L12 AlCu3 in Pm-3m was studied in GGA-PBEsol (remark: doubtful), where its DOS within ~0.4 eV of E_F equals 0.301 states/eV per atom.

Within GGA-PBEsol, C replacing N in delta-hafnium mononitride (1 in 16) is found to have a DOS within ~0.4 eV of E_F of 0.286 states/eV per atom.